{"compound": "orthorhombic AlAsInSb", "space_group": "Pmm2", "system": "+2.4% uniaxial strain along [001]", "method": "PBEsol", "lowest zone-center optical phonon frequency (negative if imaginary) [cm-1]": 55.48}
{"compound": "tetragonal ordered Hf0.75Zr0.25O2", "space_group": "P-42m", "system": "-1.5% biaxial strain in the (001) plane", "method": "PBE", "theoretical band gap E_g [eV]": 4.55}
{"compound": "cubic Fe", "space_group": "Fm-3m", "method": "r²SCAN", "remark": "doubtful", "bulk modulus K [GPa]": 315, "measured": "Fe (α, bcc, Im-3m): bulk modulus 173 GPa (single crystal, 298 K, derived from measured single-crystal elastic constants)"}
{"compound": "monoclinic CO4Si", "space_group": "P2", "method": "PBE", "harmonic mean of the directional hole effective masses [mₑ]": 3.944}
{"compound": "monoclinic AlInO3", "space_group": "C2/m", "method": "LDA", "remark": "doubtful: it includes the strain energy of another functional's geometry", "ΔE_f [eV/atom]": -2.50}
{"compound": "wurtzite GaN", "method": "PBEsol", "average high-frequency dielectric constant": 6.066, "long-wavelength index of refraction (isotropic average)": 2.463, "measured": "electronic permittivity 5.35 (wurtzite, high-frequency), refractive index 2.4 (wurtzite, at 555 nm, 300 K)"}
{"compound": "monoclinic Ge3SSe4Sn2", "space_group": "Cm", "method": "LDA", "ΔE_f [eV/atom]": -0.38}
{"compound": "MnFe", "space_group": "Pm-3m", "method": "SevenNet-l3i5 (machine-learned potential)", "volume [A^3/atom]": 11.1}